Q: What does DFT-HSE06 give for Li4HgCdSn2S8 (P-4)?
A: The theoretical band gap is 2.99 eV.

Q: What does DFT-HSE06 give for Br9Cu2H4Li2Mg2P (P1)?
A: The theoretical band gap is 3.61 eV.

Q: What does DFT-HSE06 give for Ca2Ir (Fd-3m)?
A: The theoretical band gap is 0.00 eV.

Task: estimate the DFT-HSE06 result for CsIO6Sb4 (P6/mmm).
Answer: theoretical band gap 3.40 eV